Computed values

HSE predicts that chalcopyrite zinc silicon arsenide has a complexity factor of the holes in HSE06 of 0.9, a hole mass in HSE06, in the lightest direction of 0.29 mₑ, a hole mass in HSE06, in the heaviest direction of 0.43 mₑ, a least vertical distance from the holes' band to the next, near its edge, in HSE06 of 0.05 eV, an assured complexity factor of the holes in HSE06 of 0.9 and an assured density-of-states mass of the holes in HSE06 of 0.34 mₑ.

HSE predicts that ZnBe3Se4 [Pmm2] has a complexity factor of the holes in HSE06 of 1.2, a hole mass in HSE06, in the lightest direction of 0.27 mₑ, a hole mass in HSE06, in the heaviest direction of 1.92 mₑ, a least vertical distance from the holes' band to the next, near its edge, in HSE06 of 0.07 eV, an assured complexity factor of the holes in HSE06 of 1.2 and an assured density-of-states mass of the holes in HSE06 of 0.61 mₑ.

HSE predicts that monoclinic gallium(III) selenide has a complexity factor of the holes in HSE06 of 1.7, a hole mass in HSE06, in the lightest direction of 0.27 mₑ, a hole mass in HSE06, in the heaviest direction of 3.22 mₑ, a least vertical distance from the holes' band to the next, near its edge, in HSE06 of 0.19 eV, an assured complexity factor of the holes in HSE06 of 1.7 and an assured density-of-states mass of the holes in HSE06 of 0.88 mₑ.

HSE predicts that Be$_{3}$CdTe$_{4}$ [I$\bar{4}$2m] has a complexity factor of the holes in HSE06 of 0.8, a hole mass in HSE06, in the lightest direction of 0.37 mₑ, a hole mass in HSE06, in the heaviest direction of 0.49 mₑ, a least vertical distance from the holes' band to the next, near its edge, in HSE06 of 0.10 eV, an assured complexity factor of the holes in HSE06 of 0.8 and an assured density-of-states mass of the holes in HSE06 of 0.34 mₑ.

HSE predicts that SnAg$_{2}$Br$_{4}$ [I4/mmm] has a complexity factor of the holes in HSE06 of 8.8, a hole mass in HSE06, in the lightest direction of 0.13 mₑ, a least vertical distance from the holes' band to the next, near its edge, in HSE06 of 1.07 eV, an assured complexity factor of the holes in HSE06 of 8.8 and an assured density-of-states mass of the holes in HSE06 of 0.80 mₑ.

HSE gives BeZnS$_{2}$ [Pmc2$_{1}$] a complexity factor of the holes in HSE06 of 2.0, a hole mass in HSE06, in the lightest direction of 0.34 mₑ, a hole mass in HSE06, in the heaviest direction of 13.64 mₑ, a least vertical distance from the holes' band to the next, near its edge, in HSE06 of 0.25 eV, an assured complexity factor of the holes in HSE06 of 2.0 and an assured density-of-states mass of the holes in HSE06 of 1.32 mₑ.

HSE predicts that InZnAgTe$_{3}$ [Cm] has a complexity factor of the holes in HSE06 of 1.3, a hole mass in HSE06, in the lightest direction of 0.15 mₑ, a hole mass in HSE06, in the heaviest direction of 1.62 mₑ, a least vertical distance from the holes' band to the next, near its edge, in HSE06 of 0.16 eV, an assured complexity factor of the holes in HSE06 of 1.3 and an assured density-of-states mass of the holes in HSE06 of 0.38 mₑ.

HSE gives Ag3PTe4 [Pmn21] a complexity factor of the holes in HSE06 of 1.0, a hole mass in HSE06, in the lightest direction of 0.14 mₑ, a hole mass in HSE06, in the heaviest direction of 0.75 mₑ, a least vertical distance from the holes' band to the next, near its edge, in HSE06 of 0.19 eV, an assured complexity factor of the holes in HSE06 of 1.0 and an assured density-of-states mass of the holes in HSE06 of 0.29 mₑ.

HSE gives AlInP$_{2}$ [Pmc2$_{1}$] a complexity factor of the holes in HSE06 of 1.3, a hole mass in HSE06, in the lightest direction of 0.28 mₑ, a hole mass in HSE06, in the heaviest direction of 1.17 mₑ, a least vertical distance from the holes' band to the next, near its edge, in HSE06 of 0.07 eV, an assured complexity factor of the holes in HSE06 of 1.3 and an assured density-of-states mass of the holes in HSE06 of 0.67 mₑ.

HSE gives AlGa$_{3}$N$_{4}$ [Amm2] a complexity factor of the holes in HSE06 of 1.4, a hole mass in HSE06, in the lightest direction of 0.45 mₑ, a hole mass in HSE06, in the heaviest direction of 2.13 mₑ, a least vertical distance from the holes' band to the next, near its edge, in HSE06 of 0.11 eV, an assured complexity factor of the holes in HSE06 of 1.4 and an assured density-of-states mass of the holes in HSE06 of 1.15 mₑ.

HSE predicts that CdBeTe2 [I-42d] has a complexity factor of the holes in HSE06 of 1.2, a hole mass in HSE06, in the lightest direction of 0.45 mₑ, a hole mass in HSE06, in the heaviest direction of 0.51 mₑ, a least vertical distance from the holes' band to the next, near its edge, in HSE06 of 0.01 eV, an assured complexity factor of the holes in HSE06 of 1.2 and an assured density-of-states mass of the holes in HSE06 of 0.54 mₑ.

HSE gives CuPt-ordered GaAlAs2 [R3m] a complexity factor of the holes in HSE06 of 1.4, a hole mass in HSE06, in the lightest direction of 0.43 mₑ, a hole mass in HSE06, in the heaviest direction of 0.58 mₑ, a least vertical distance from the holes' band to the next, near its edge, in HSE06 of 0.02 eV, an assured complexity factor of the holes in HSE06 of 1.4 and an assured density-of-states mass of the holes in HSE06 of 0.59 mₑ.

HSE gives In$_{2}$Se$_{2}$S [I4$_{1}$md] a complexity factor of the holes in HSE06 of 1.1, a hole mass in HSE06, in the lightest direction of 0.58 mₑ, a hole mass in HSE06, in the heaviest direction of 2.80 mₑ, a least vertical distance from the holes' band to the next, near its edge, in HSE06 of 0.09 eV, an assured complexity factor of the holes in HSE06 of 1.1 and an assured density-of-states mass of the holes in HSE06 of 0.83 mₑ.

HSE predicts that CaMg2P2 [P-3m1] has a complexity factor of the holes in HSE06 of 1.4, a hole mass in HSE06, in the lightest direction of 0.23 mₑ, a hole mass in HSE06, in the heaviest direction of 1.13 mₑ, a least vertical distance from the holes' band to the next, near its edge, in HSE06 of 0.05 eV, an assured complexity factor of the holes in HSE06 of 1.4 and an assured density-of-states mass of the holes in HSE06 of 0.61 mₑ.

HSE gives AgMgBeAlSe4 [I-4] a complexity factor of the holes in HSE06 of 1.3, a hole mass in HSE06, in the lightest direction of 1.17 mₑ, a hole mass in HSE06, in the heaviest direction of 1.20 mₑ, a least vertical distance from the holes' band to the next, near its edge, in HSE06 of 0.01 eV, an assured complexity factor of the holes in HSE06 of 1.3 and an assured density-of-states mass of the holes in HSE06 of 1.41 mₑ.

HSE predicts that defect chalcopyrite CdAl2Te4 [I-4] has a complexity factor of the holes in HSE06 of 0.8, a hole mass in HSE06, in the lightest direction of 0.65 mₑ, a hole mass in HSE06, in the heaviest direction of 0.77 mₑ, a least vertical distance from the holes' band to the next, near its edge, in HSE06 of 0.06 eV, an assured complexity factor of the holes in HSE06 of 0.8 and an assured density-of-states mass of the holes in HSE06 of 0.58 mₑ.